First-principles data

Ta2Sn (P63/mmc) was studied in DFT-PBE, where its E$_{f}$ equals 0.20 eV per atom.

Within optB86b-vdW, Fe5Co2MnPtNi (Pm) (remark: doubtful: it includes the strain energy of another functional's geometry) is found to have an E$_{f}$ of 0.03 eV per atom.

Ta$_{2}$HfC$_{3}$ (Immm) was studied in PET-OMAD-S (machine-learned potential), where its E$_{f}$ equals -0.84 eV per atom.

Within DFT-PBE, ScNbSi2 (Pmc21) is found to have an E$_{f}$ of -0.73 eV per atom.

HfSeTe (P-6m2) was studied in r2SCAN+rVV10 (remark: doubtful: it includes the strain energy of another functional's geometry), where its E$_{f}$ equals -1.05 eV per atom.

Within DFT-PBEsol, Ta$_{3}$W$_{3}$C$_{2}$N (P3) is found to have an E$_{f}$ of -0.48 eV per atom.

Within PBE+U, K$_{2}$Fe$_{3}$ZrF$_{12}$ (R-3m) is found to have an E$_{f}$ of -3.11 eV per atom.

Sr3HfTiO7 (I4mm) was studied in WC (remark: doubtful: it includes the strain energy of another functional's geometry), where its E$_{f}$ equals -3.38 eV per atom.

TiTaMo2 (P4/mmm) was studied in DFT-PBE, where its E$_{f}$ equals -0.10 eV per atom.

Ga2NP (R3m) was studied in PBEsol+D3(BJ) (remark: doubtful: it includes the strain energy of another functional's geometry), where its E$_{f}$ equals -0.20 eV per atom.

SrCaS2 (R-3m) was studied in DFT (LDA), where its E$_{f}$ equals -2.32 eV per atom.

ZnSn$_{4}$S$_{5}$ (I4/mmm) was studied in DFT-PBEsol, where its E$_{f}$ equals -0.45 eV per atom.

Within DFT (r2SCAN), HfTa2TiSi4 (R3m) is found to have an E$_{f}$ of -0.29 eV per atom.

Sr4IBr7 (Cm) was studied in AM05, where its E$_{f}$ equals -2.23 eV per atom.

Within RPBE, Sc4Ir7Co (C2/m) (remark: doubtful: it includes the strain energy of another functional's geometry) is found to have an E$_{f}$ of -0.69 eV per atom.

AuAg3 (P63/mmc) was studied in PET-OMat-S (machine-learned potential), where its E$_{f}$ equals -0.05 eV per atom.

Within PET-OMat-S (machine-learned potential), Ta10Ge3Si3 (Fmm2) is found to have an E$_{f}$ of -0.46 eV per atom.

Within MACE-MPA-0 (machine-learned potential), PdPtS$_{2}$ (Pmm2) is found to have an E$_{f}$ of -0.43 eV per atom.

Ba2ZrHfO6 (Fm-3m) was studied in SevenNet-l3i5 (machine-learned potential), where its E$_{f}$ equals -3.31 eV per atom.

Within PET-OMat-S (machine-learned potential), AuFeP (P-62m) is found to have an E$_{f}$ of 0.28 eV per atom.

Within PW91, AsNbSe$_{2}$Te$_{2}$ (P-6m2) (remark: doubtful: it includes the strain energy of another functional's geometry) is found to have an E$_{f}$ of -0.31 eV per atom.

Within DFT-PBEsol, SnSi5 (Imm2) is found to have an E$_{f}$ of 0.07 eV per atom.

Pb$_{2}$ZrGeO$_{6}$ (Amm2) was studied in MS2 (remark: doubtful: it includes the strain energy of another functional's geometry), where its E$_{f}$ equals -2.08 eV per atom.

K2NiF4-type Sr$_{2}$HfO$_{4}$ was studied in LAK (remark: doubtful: it includes the strain energy of another functional's geometry), where its E$_{f}$ equals -3.54 eV per atom.

V$_{3}$Au$_{2}$Zn (I-42d) was studied in DFT-PBE, where its E$_{f}$ equals 0.15 eV per atom.

TiW$_{3}$N$_{2}$ (Imm2) was studied in DFT-PBEsol, where its E$_{f}$ equals -0.62 eV per atom.

RuFe$_{2}$Pt (P4/mmm) was studied in SevenNet-l3i5 (machine-learned potential) (remark: doubtful: it relaxed to a cell whose proportions differ from the given one's by over 8%), where its E$_{f}$ equals -0.07 eV per atom.

Within SevenNet-0 (machine-learned potential), Hg₃SSeTe (P3m1) is found to have an E$_{f}$ of -0.16 eV per atom.

Within DFT (LDA), Ga$_{7}$Sb$_{6}$As (R3m) is found to have an E$_{f}$ of -0.16 eV per atom.

ZrTi$_{2}$Mo$_{3}$N$_{6}$ (P3m1) was studied in SevenNet-l3i5 (machine-learned potential), where its E$_{f}$ equals -0.92 eV per atom.

Within PET-MAD-S 1.6 (machine-learned potential), GaAlAsSb (Pmm2) is found to have an E$_{f}$ of -0.35 eV per atom.

cubic perovskite cesium cadmium fluoride was studied in DFT (r2SCAN), where its E$_{f}$ equals -2.73 eV per atom.